According to r²SCAN, a Ga vacancy plus added H near the amorphous SiO2/amorphous InGaZnO4 interface (a-InGaZnO4 side of interface 1, d = 2.6 Å) (remark: one site in one model; a metastable level in HSE06; the glass itself may hold the carrier; includes a wider rearrangement of the stack; the same calculation in HSE06 missed its lab check) has a thermodynamic charge-state transition energy (0/-1) measured from the valence band top of amorphous InGaZnO4 of 0.97 eV and a thermodynamic charge-state transition energy (-1/-2) measured from the valence band top of amorphous InGaZnO4 of 0.34 eV.